Computed values

Compound, System, Method, Remark, m_spin(coated FM slab) − m_spin(uncoated FM slab) [μB per molecule]
bare Ni(111) substrate, "ordered monolayer of the carboxylic acid C7HF5O2 (R-COOH → RCOO* + ½ H2, R = pentafluorophenyl), 2.75 molecules per nm², 1 per cell", BEEF-vdW on rev-vdW-DF2 geometries, not checked against measurements; uncertain by about 0.2 μB, 0.1